Formula & Symmetry & Method & Bulk elastic modulus [GPa] \\
\hline
Na7InCl8 & P4/mmm, no. 123 & r²SCAN+rVV10 & 28 \\
Mg2Cr3N5 & Cmc2_1, no. 36 & r²SCAN & 163 \\
Hf4AsN4Te & P-6m2, no. 187 & r²SCAN & 149 \\
TaNbIr & Cmmm, no. 65 & r²SCAN & 262 \\
NaCaAsO4 & Cmcm & r²SCAN+rVV10 & 84 \\
TaInAl2 & I4/mmm, no. 139 & r²SCAN & 131 \\
MnCo4Pt3 & R-3m & r²SCAN & 194 \\
BeAl2Ge2O8 & I4_1/acd, no. 142 & r²SCAN & 207 \\
Mg2HgZnSe4 & I-42m, no. 121 & r²SCAN+rVV10 & 55 \\
AgZn2AlO4 & I-42m, no. 121 & r²SCAN & 140 \\
KCu3Zr2O6 & C2/m & r²SCAN & 119 \\
Ag5Pb3Zn8In(AsO4)12 & C2, no. 5 & r²SCAN & 100 \\
ZrMo3Te6I2 & P6_3/mmc, no. 194 & r²SCAN+rVV10 & 36 \\
La2Se2S & Pnma & r²SCAN+rVV10 & 69 \\
Ac4GaN5 & Cmc2_1, no. 36 & r²SCAN+rVV10 & 97 \\
RhBe2Al & Fm-3m, no. 225 & r²SCAN & 170 \\